compound  space group  case  method  remark  total-energy difference E − E(ordered P3m1) [meV/atom]
Hf3TiP4  #164  -  TM  doubtful: it includes the strain energy of another functional's geometry  2.440
Mg4BC  P-3m1  P-3m1 order with 0% unlike pairs  r²SCAN+D3(BJ)  doubtful: it includes the strain energy of another functional's geometry  207.3
Zr3TiSb4  #187  P-6m2 ordered phase, 50% dissimilar pairs  mBEEF  doubtful: it includes the strain energy of another functional's geometry  0.075
MoRuIrO6  #164  P-3m1 ordered phase, 0% dissimilar pairs  optPBE-vdW  doubtful: it includes the strain energy of another functional's geometry  -0.580
AgAuCu3In  P-3m1  P-3m1 order with 100% unlike pairs  rev-vdW-DF2  doubtful: it includes the strain energy of another functional's geometry  4.247
Ta3Nb5N8  #187  P-6m2 ordered phase, 6% dissimilar pairs  MACE-MPA-0 (machine-learned potential)  -  0.052
Hf3ZrC2S2  P-6m2  P-6m2 order with 15% unlike pairs  r²SCAN-L  doubtful: it includes the strain energy of another functional's geometry  1.327
Au2SnBi  P-6m2  P-6m2 order with 50% unlike pairs  DFT (LDA)  doubtful: it includes the strain energy of another functional's geometry  0.182